Simulation summary

* body-centered tetragonal NbO2 [I41/a], H atom occupying an O lattice site, Wyckoff position 16f, coordinated by 3 Nb at 2.04 Å on average: HSE06 (remark: may be too shallow; a charge may not be stable; this method missed its lab check on levels) full width at half maximum of the emission band at room temperature for hole capture at charge 0 0.50 eV
* 3C-SiC, vanadium atom occupying a C lattice site: HSE06 (remark: this method missed its lab check on levels) full width at half maximum of the emission band at room temperature for hole capture at charge +1 0.43 eV
* MgAl2O4 spinel, Co atom occupying a Mg lattice site: HSE06 (remark: this method missed its lab check on levels) emission linewidth at room temperature for electron capture by the +1 charge state 0.80 eV
* In3AlAs4 [P-43m], Fe atom occupying an In lattice site, ordered phase of the alloy: HSE06 (remark: this method missed its lab check on levels) emission linewidth at room temperature for electron capture by the 0 charge state 0.20 eV
* anatase TiO2 [I41/amd], Cr on Ti's site: DD-RSH-CAM (remark: a charge may not be stable; this method missed its lab check on levels) emission linewidth at room temperature for electron capture by the 0 charge state 0.79 eV
* HfZrO4 [Cmmm], Ta on Zr's site: HSE06 (remark: this method missed its lab check on levels) full width at half maximum of the emission band at room temperature for hole capture at charge 0 0.76 eV
* β-Si3N4, Al atom occupying a Si lattice site: DD-RSH-CAM (remark: this method missed its lab check on levels) emission linewidth at room temperature for electron capture by the 0 charge state 0.73 eV
* monoclinic As2Se3 [P21/c], Sb atom occupying a Se lattice site, occupying 4e with 2 As neighbours at an average 2.45 Å: DD-RSH-CAM (remark: this method missed its lab check on levels) full width at half maximum of the emission band at room temperature for hole capture at charge -1 0.21 eV
* Si-I, Ta interstitial: DD-RSH-CAM (remark: a lower state may be missing; a charge may not be stable; this method missed its lab check on levels) emission linewidth at room temperature for electron capture by the +1 charge state 0.20 eV
* cassiterite (SnO2), In atom occupying a Sn lattice site: HSE06 (remark: a lower state may be missing; not checked against measurements) emission linewidth at room temperature for electron capture by the 0 charge state 0.69 eV
* 2H-MoS2, Cl atom occupying a S lattice site: HSE06 (remark: this method missed its lab check on levels) full width at half maximum of the emission band at room temperature for hole capture at charge 0 0.30 eV
* t-ZrO2, K interstitial: HSE06 (remark: a lower state may be missing; the carriers may be the host's own; this method missed its lab check on levels) full width at half maximum of the emission band at room temperature for hole capture at charge 0 0.46 eV
* ScAl7N8 [Cm], H atom occupying a N lattice site, chemically ordered alloy, 4b position with a first shell of 3 Al and 1 Sc at a mean radius of 1.91 Å: HSE06 (remark: a charge may not be stable) full width at half maximum of the emission band at room temperature for hole capture at charge +1 0.74 eV
* sinoite (Si2ON2), Zr atom occupying a Si lattice site: DD-RSH-CAM (remark: a charge may not be stable) full width at half maximum of the emission band at room temperature for hole capture at charge -1 0.76 eV
* tetragonal BaTiO3, Mo atom occupying a Ti lattice site: HSE06 (remark: the perfect host is probably unstable at 0 K) full width at half maximum of the emission band at room temperature for hole capture at charge +1 0.73 eV
* fluorite CeO2, Ge atom occupying a Ce lattice site: HSE06 emission linewidth at room temperature for electron capture by the +3 charge state 0.78 eV
* zincblende AlP [F-43m], Ta atom occupying an Al lattice site: DD-RSH-CAM full width at half maximum of the emission band at room temperature for hole capture at charge 0 0.26 eV
* CuAu-I GaAlAs2, Cu atom occupying a Ga lattice site, ordered phase of the alloy: DD-RSH-CAM (remark: may be too deep; this method missed its lab check on levels) full width at half maximum of the emission band at room temperature for hole capture at charge -2 0.22 eV
* wurtzite CdS [P63mc], Mo on Cd's site: HSE06 full width at half maximum of the emission band at room temperature for hole capture at charge +1 0.43 eV
* tungstenite (WS2) [P63/mmc], F atom occupying a S lattice site: DD-RSH-CAM (remark: this method missed its lab check on levels) emission linewidth at room temperature for electron capture by the +1 charge state 0.40 eV
* GaAl7N8 [Cm], Ta on Ga's site, an ordered alloy: HSE06 full width at half maximum of the emission band at room temperature for hole capture at charge +1 0.64 eV
* α-Al2O3 [R-3c], Nb atom occupying an Al lattice site: DD-RSH-CAM emission linewidth at room temperature for electron capture by the +2 charge state 0.88 eV
* ZnInGaO4 [R3m], La on Ga's site: DD-RSH-CAM emission linewidth at room temperature for electron capture by the +1 charge state 0.75 eV
* rhombohedral LiNbO3 [R3c], B interstitial: HSE06 (remark: a lower state may be missing; a less sure level; this method missed its lab check on levels) full width at half maximum of the emission band at room temperature for hole capture at charge +2 0.58 eV